First-principles data

Sn2GeSiO8 (space group Cmm2), +1% biaxial strain in the (001) plane by MACE-MPA-0 (machine-learned potential) => energy difference ΔE with respect to the unstrained lattice 2.004 meV per atom, mean biaxial stress (tension positive) 2.948 GPa
RuPdZnPb (space group P4mm, no. 99), -1.6% biaxial strain parallel to (001) by PET-MAD-S 1.6 (machine-learned potential) => energy difference ΔE with respect to the unstrained lattice 4.932 meV per atom, mean biaxial stress (tension positive) -2.865 GPa
In2GaSb3 (space group Imm2), +3.6% uniaxial strain along [100], other dimensions held by AM05 (remark: doubtful) => energy difference ΔE with respect to the unstrained lattice 9.275 meV per atom
Ni4GeSi3 (space group R3, no. 146), -1% biaxial strain parallel to (11-20) by MACE-MPA-0 (machine-learned potential) => energy difference ΔE with respect to the unstrained lattice 1.874 meV per atom, mean biaxial stress (tension positive) -2.570 GPa
2H-SiC (space group P6_3mc, no. 186), under uniaxial strain of -1% in the [11-20] direction by PBEsol => energy difference ΔE with respect to the unstrained lattice 1.582 meV per atom, stress along the uniaxial loading direction (positive for tension) -4.874 GPa
chalcopyrite CuGaSe2, +0.75% biaxial strain parallel to (001) by LDA => energy difference ΔE with respect to the unstrained lattice 0.635 meV per atom, mean biaxial stress (tension positive) 0.668 GPa
Ba2SrTi3O9 (space group Cmm2), -3.6% biaxial strain in the (010) plane, other dimensions held by PET-OMat-S (machine-learned potential) (remark: doubtful: the cell's symmetry or starting geometry may have kept it from a lower structure) => energy difference ΔE with respect to the unstrained lattice 34.27 meV per atom, mean biaxial stress (tension positive) -11.04 GPa
Zn2SeTe (space group P3m1, no. 156), +3% biaxial strain parallel to (0001) by PBEsol => energy difference ΔE with respect to the unstrained lattice 14.24 meV per atom, mean biaxial stress (tension positive) 3.117 GPa
MoS2, 2D sheet, in-plane εxx = εyy = +1.2% by PBE => energy difference ΔE with respect to the unstrained lattice 4.170 meV per atom, average in-plane stress (tensile positive) 1.881 N/m
wolframite-type MgWO4, -1% biaxial strain parallel to (010) by r²SCAN => energy difference ΔE with respect to the unstrained lattice 2.203 meV per atom, mean biaxial stress (tension positive) -2.954 GPa
AlGa3N4 (space group Cm, no. 8), shear strain of +4.5% between the [001] and [010] directions by PET-MAD-S 1.6 (machine-learned potential) => energy difference ΔE with respect to the unstrained lattice 8.213 meV per atom, shearing stress (τ) 5.267 GPa
PtSnS (space group P2_13, no. 198), shear strain of +2.25% between the [110] and [001] directions by CHGNet 0.3.0 (machine-learned potential) => energy difference ΔE with respect to the unstrained lattice -0.668 meV per atom, shearing stress (τ) -0.074 GPa
Mo3VS7Se (space group P3m1, no. 156), -1.5% biaxial strain parallel to (0001) by LDA (remark: doubtful) => energy difference ΔE with respect to the unstrained lattice 6.961 meV per atom, mean biaxial stress (tension positive) -4.402 GPa
Cu2CoMnO4 (space group I-4m2, no. 119), -1% biaxial strain parallel to (001) by MACE-MPA-0 (machine-learned potential) (remark: doubtful: it relaxed to a cell whose proportions differ from the given one's by over 8%) => energy difference ΔE with respect to the unstrained lattice 1.698 meV per atom, mean biaxial stress (tension positive) -2.581 GPa
WMoS4, 2D sheet, uniaxial ΔL/L0 = +3% along the in-plane direction orthogonal to a shortest lattice vector by Stillinger-Weber (force field) => energy difference ΔE with respect to the unstrained lattice 8.366 meV per atom, uniaxial stress (tension positive) 3.125 N/m
Ga4Al4P3As5 (space group Pm, no. 6), under uniaxial strain of +0.8% in the [010] direction by GFN1-xTB (tight binding) => energy difference ΔE with respect to the unstrained lattice 0.403 meV per atom, stress along the uniaxial loading direction (positive for tension) 0.716 GPa